Computed values

When Heusler MnCo2Sn is calculated with WC, the density of states within about 0.4 eV of the Fermi energy is 0.467 states/eV per atom, the spin polarization ratio near the Fermi energy is 48.36 % and the max. atomic spin moment ms is 3.175 μB. In experiments on MnCo2Sn (Fm-3m), the ordered moment is 3.6 μB (L2_1, for Mn). When the (001) surface of Rb2CrCl4 (I4/mmm) (7.9 Å film) is calculated with GGA-PBEsol, the density of states within about 0.2 eV of the Fermi energy is 0.117 states/eV per atom, the spin polarization ratio near the Fermi energy is 100 % and the max. atomic spin moment ms is 3.523 μB. We ran HSE12 on Cd_Fe in MgFeC2O6 (R-3) (1-in-4 replacement) and found that its net spin magnetic moment per cell is 12 μB and its max. atomic spin moment ms is 3.672 μB. When Ca6Sb5P (P31m) is calculated with GGA-PBEsol, the formation energy per atom is -0.93 eV/atom. When calcium metavanadate(001) surface (C2/c) (thickness t = 5.6 Å) is calculated with GGA-PBEsol, the surface energy per unit area is 0.44 J/m^2. We ran MACE-MPA-0 (machine-learned potential) on AuAg2S2 (I4/mmm) and found that its bulk modulus K is 40 GPa. When Cl_Br (next to 3 Mn) in a sheet of PbMn2Br6 (1-in-18 replacement) is calculated with GGA-PBEsol, the ionization energy is 5.95 eV. When TiRh5Ga4 (P4/mmm) is calculated with r2SCAN+SOC, the calculated band-gap energy is 0.00 eV. We ran r2SCAN+rVV10 on Ge_Ni× (site 4 of 5) in VNi14Ge (P4/mmm) (32-atom cell, chemical potentials of the pure elements) (remark: doubtful: it includes the strain energy of another functional's geometry) and found that its formation energy is 0.24 eV. We ran r²SCAN on the (110) surface of rock-salt GaTe (Fm-3m) (6.1 Å film) and found that its density of states within about 0.2 eV of the Fermi energy is 0.475 states/eV per atom. When the (10-10) surface of IrZnGa (P-62m) (14.4 Å film) is calculated with r²SCAN, the calculated band-gap energy is 0.00 eV. When Sc4CNO2 (I4/mmm) is calculated with HISS, the density of states within about 0.2 eV of the Fermi energy is 0.147 states/eV per atom.